## clean Si(001)-(2×1) with rebonded SB steps, reaction PH3(g) → PH2* + H* (dissociative adsorption) at two neighbouring rebonded atoms at a step's foot (bare Si and bare Si), 4.73 nm² cell
RPBE//r2SCAN+rVV10 results
remark: not checked against measurements; other bonds change too; the steps were kept buckled, though a level form with spins is lower in some methods
adsorption energy prior to reaction, negative for binding: -0.79 eV